First-principles data

formula, symmetry, system, functional, remark, result
low quartz (SiO2), -, "pair made of a Hf substitutional on Si and an O vacancy, total magnetization (μB): 0 for q = 0, 1 for q = -1", r2SCAN + one-dimensional multiphonon theory with HSE06 coupling, "the same atoms are lower as another defect; such values missed their lab check badly, and real capture can be far faster", electron capture cross section by direct multiphonon emission at 300 K for the defect in charge state 0 7.4e-16 cm²
RhAl, "Pm-3m, No. 221", "freestanding [111]-oriented nanowire, 0.57 nm in diameter,, 10 atoms per unit cell, composition Al5Rh5, T = 300 K, transport along the wire axis", r2SCAN, "not checked against measurements; gapped, so only thermal carriers conduct and the value is very unsure", ballistic Landauer conductance 0.927 G₀; ballistic conductance normalised to cross-sectional area 0.281 ×10¹⁵ S/m²; per-area ballistic conductance ratio (G/A)/(G/A)_bulk 0.671; σ/σ_bulk (same constant τ) 0.224
Mo(CO) on Mo(321) with 10.8 preadsorbed N atoms per nm², -, A = 1.11 nm², RPBE//rev-vdW-DF2, the same calculation in rev-vdW-DF2 missed its lab check on clean surfaces; the surface itself rearranges; the layer has a lower arrangement that the search missed; the search may have missed a lower arrangement of the layer, "formation energy referenced to solid Mo and gas-phase CH4, H2O and H2 1.32 eV; change in adsorbate binding energy from the clean surface (positive = weakened, negative = strengthened) -0.23 eV"
atomic Cl adsorbate on the Mo3Si(110) surface with Si termination, -, -, rev-vdW-DF2, this method missed its lab check, adsorption energy E_ads (negative = bound) -3.34 eV; ΔE_form (ref. HCl(g) and H2(g)) -1.07 eV
gas-phase reaction Hf(CH3O)(MeCp)2(CH3) + C6H5OH → Hf(OC6H5)(MeCp)2(CH3) + CH3OH, -, "second reactant: a molecular model of a phenolic hydroxyl; surface modeled: an oxidised carbon mask, or a resist", r2SCAN-D4//ωB97X-D3(BJ), not checked against measurements, singlet TS enthalpy relative to isolated reactants (T = 298 K) -9.7 kJ mol⁻¹
w-GaN:B with B at 16.7% of cation sites, -, "relaxed lattice parameters and positions (zero stress), one Ga40B8N48 SQS, no configurational averaging", LDA, not checked against measurements, lattice parameter a 3.049 Å; c 4.984 Å
"initially bare RuAl(110), after adsorbing 8.0 Cl per nm²", -, 1.00 nm² cell, RPBE//r2SCAN+rVV10, r2SCAN+rVV10 missed its lab check on level shifts; r2SCAN+rVV10's magnetism here may be an artefact, Φ 4.71 eV; change in surface work function compared with the surface before modification 0.13 eV
reaction CN* → C* + N* on Si-terminated NiSi2(111), -, -, optB88-vdW//rev-vdW-DF2, not checked against measurements, "reaction energy relative to isolated adsorbed species, without coadsorbate interactions 1.84 eV"